Computed values

Calculations on the Li–Mn pair (neutral atoms, isolated) (lowest electronic state found, spin-unrestricted) with scalar-relativistic ωB97M-V (remark: unlike r2SCAN's) yield a Nα − Nβ at R = 2.4 Å of 6.
Calculations on an isolated pair of neutral B and K atoms (lowest electronic state found, spin-unrestricted) with scalar-relativistic r2SCAN yield a Nα − Nβ at R = 0.07 Å of 6, a Nα − Nβ at R = 0.1 Å of 4, a Nα − Nβ at R = 0.125 Å of 2, a Nα − Nβ at R = 0.15 Å of 2, a Nα − Nβ at R = 0.2 Å of 2 and a Nα − Nβ at R = 0.25 Å of 0.00.
With scalar-relativistic r2SCAN, we obtain for the Co–Sr pair (neutral atoms, isolated) (lowest electronic state found, spin-unrestricted) a Nα − Nβ at R = 0.25 Å of 1, a Nα − Nβ at R = 0.3 Å of 1, a Nα − Nβ at R = 0.35 Å of 1, a Nα − Nβ at R = 0.4 Å of 3, a Nα − Nβ at R = 0.45 Å of 3 and a Nα − Nβ at R = 0.5 Å of 1.
Calculations on the Mg–K pair (neutral atoms, isolated) (lowest electronic state found, spin-unrestricted) with scalar-relativistic ωB97M-V (remark: unlike r2SCAN's) yield a Nα − Nβ at R = 0.6 Å of 1.
Calculations on an isolated pair of neutral Fe and Ge atoms (lowest electronic state found, spin-unrestricted) with scalar-relativistic LDA (remark: unlike r2SCAN's) yield a Nα − Nβ at R = 1 Å of 0.00 and a Nα − Nβ at R = 1.2 Å of 0.00.
Calculations on the O–As pair (neutral atoms, isolated) (lowest electronic state found, spin-unrestricted) with scalar-relativistic ωB97M-V (remark: unlike r2SCAN's) yield a Nα − Nβ at R = 0.2 Å of 1.
Calculations on the Li–Ir pair (neutral atoms, isolated) (lowest electronic state found, spin-unrestricted) with scalar-relativistic r2SCAN yield a Nα − Nβ at R = 1.5 Å of 2, a Nα − Nβ at R = 1.6 Å of 2, a Nα − Nβ at R = 1.8 Å of 2 and a Nα − Nβ at R = 2 Å of 2.
With scalar-relativistic ωB97M-V, we obtain for the Li–N pair (neutral atoms, isolated) (lowest electronic state found, spin-unrestricted) (remark: unlike r2SCAN's) a Nα − Nβ at R = 1.1 Å of 0.00.